Calculated properties

Cd1 Mg7 S6 Se2 in #156 by LMBJ -> hole mass (harmonic mean over directions) 0.865 m_e